DFT results

alpha-quartz GeO2 in P3121, F on O's site, charge +1 / r2SCAN meta-GGA / Ge Bader charge averaged over 2 atoms located 1.9 Å from the center of the defect 2.51 e / Bader partial charge q on one oxygen atom lying 2.7 Å from the defect center -1.23 e / O Bader charge averaged over 4 atoms located 2.8 Å from the center of the defect -1.24 e / Bader partial charge q on one oxygen atom lying 2.9 Å from the defect center -1.25 e / O Bader charge averaged over 2 atoms located 3.1 Å from the center of the defect -1.25 e / Bader partial charge q on one oxygen atom lying 3.3 Å from the defect center -1.26 e
Ge(100)-p(2×2) (clean, buckled dimers), surface Ge atom (bonded to 3 Ge, and to C of the adsorbate; 0.6 Å below the adsorbate-free surface's top heavy atom) beside reacted Mo(CO)6 (split into C5MoO5 (on Ge) and CO (on Ge)), coverage 0.78 per nm² / r2SCAN on r2SCAN+rVV10 geometries (remark: other products may be lower) / ground-state partial charge on Ge from Bader analysis 0.23 e / Bader charge on core-ionised Ge, counting the hole's positive charge 0.13 e